Calculated properties

PW91 gives ZrTi₇N₄ [#8] (biaxially strained by +2% in the (001) plane) a density of states within about 0.4 eV of the Fermi level of 0.565 states/eV per atom, an energy relative to the unstrained cell of 10.22 meV/atom and a mean in-plane stress, positive in tension of 6.339 GPa.

PET-OMat-S+D3(BJ) (machine-learned potential) predicts that CdHgSe₂ [#156] has a bulk modulus of 49 GPa.

PBE+U gives CaVGeO₅ [#15] a net moment of 0.12 μB per atom.

DFT-PBE predicts that W₄Ti [#166] has a density of states within about 0.2 eV of the Fermi level of 0.459 states/eV per atom.

MACE-MPA-0 (machine-learned potential) gives SrB₆ [#221] a shear modulus (Hill average) of 90.87 GPa, a Young's modulus (Hill average) of 229.2 GPa, an elastic constant C11 of 364.3 GPa, an elastic constant C12 of 57.72 GPa and an elastic constant C44 of 63.13 GPa.

GFN1-xTB (tight binding) predicts that Ge3Si5 [Amm2] (+2% biaxial strain in the (100) plane) (remark: without LO-TO splitting) has a top optical phonon of 418 cm⁻¹.

DFT-PBE gives TaMo [Cmmm] a lattice constant a of 3.233 Å, a lattice constant b of 4.670 Å, a lattice constant c of 4.477 Å, a density of 13.60 g/cm³, a mean distance to the nearest neighbour of 2.761 Å and a shortest distance from Mo to its first shell of neighbours of 2.761 Å.

DFT-PBEsol predicts that Hf2ZrSiO8 [P-4m2] (at 1.5 GPa) has a calculated smallest direct gap of 1.673 eV.

DFT (r2SCAN) predicts that La₂Si₂O₇ [#11] has a lattice constant a of 5.125 Å, a lattice constant b of 8.667 Å, a lattice constant c of 7.613 Å, a density of 4.545 g/cm³, a mean distance to the nearest neighbour of 1.758 Å and a β of the conventional cell of 105.5 °. As measured, La2Si2O7 (monoclinic, P21/c) has a density of 4.85 g/cm³.

MACE-MPA-0+D3(BJ) (machine-learned potential) gives HfO₂ [#29] an energy relative to the P21/c structure of 14.34 meV/atom.

DFT-PBE gives rutile VO₂ a lowest optical phonon at the zone centre (negative if imaginary) of -254.9 cm⁻¹.

CHGNet 0.3.0 (machine-learned potential) gives HfZrTi₂O₈ [#12] a volume of 11.8 Å³ per atom.

DFT (r2SCAN) gives B2 TiZn [#221] (relaxed from Pmma) a density of states within about 0.4 eV of the Fermi level of 0.619 states/eV per atom, a shear modulus (Hill average) of 54.89 GPa, a Young's modulus (Hill average) of 143.8 GPa, an elastic constant C11 of 151.1 GPa, an elastic constant C12 of 113.2 GPa and an elastic constant C44 of 107.8 GPa.

rVV10 gives Ca₂Bi₂Te₅ [#164] an energy of formation of -0.59 eV per atom.

DFT-PBEsol gives TiSnSe [#156] a density of states within about 0.2 eV of the Fermi level of 0.595 states/eV per atom and a mean Fermi velocity of 4.104 10⁵ m/s.

DFT-PBE gives an atomically thin sheet of BP a lowest optical phonon at the zone centre (negative if imaginary) of 298.8 cm⁻¹.

r2SCAN+rVV10 predicts that TiS₂ [#164] ((0001) in-plane biaxial strain of +2.4%, no out-of-plane cell relaxation) (remark: without LO-TO splitting) has a top optical phonon of 356 cm⁻¹.

PBEsol0 gives 2H-WSe₂ (at a pressure of 1 GPa) a calculated smallest direct gap of 2.906 eV. Experiment gives WSe2 (2H, P63/mmc) at ambient pressure a smallest direct gap of 1.71 eV (77 K, A exciton transition energy, exciton binding not added).

DFT-PBEsol predicts that LiAgSbNi3O8 [R3m] has a density of states within about 0.4 eV of the Fermi level of 0.413 states/eV per atom, a spin polarisation near the Fermi level of 76.43 % and a largest spin moment on one atom of 0.757 μB.

DFT-PBE gives a sheet of GeBi2S2Te2 (remark: doubtful) an electron affinity of 4.83 eV.

DFT-PBEsol predicts that Sn₂GeSi [#115] (biaxially strained by -1% in the (001) plane) has an energy relative to the unstrained cell of 1.687 meV/atom and a mean in-plane stress, positive in tension of -0.974 GPa.

rSCAN gives an atomically thin sheet of Ge₂SSe₃ (at the lattice parameters of Sn₂SSe₃) a calculated smallest direct gap of 0.756 eV.

MACE-MPA-0 (machine-learned potential) gives SnCd₃Hf₄O₁₂ [#204] (remark: without LO-TO splitting) a top optical phonon of 731 cm⁻¹.

DFT-PBEsol predicts that Mg₈S₅Se₃ [#156] has a hole mass (harmonic mean over directions) of 0.735 m_e.